DFT results

monoclinic PtAu3Sn6 intermetallic (P21/c, #14) | r²SCAN | plasma frequency: 3.79 eV | rms Fermi velocity: 6.10 ×10⁵ m/s | resistivity times mean free path: 22.2 ×10⁻¹⁶ Ω m² | lowest plasma frequency: 3.64 eV | highest plasma frequency: 4.07 eV | resistivity times mean free path along best axis: 20.2 ×10⁻¹⁶ Ω m²
CaY2HfO6 (R3) | r2SCAN shifted to the HSE06 gap | refractive index at 589 nm (across c): 1.95 | refractive index at 589 nm (along c): 1.91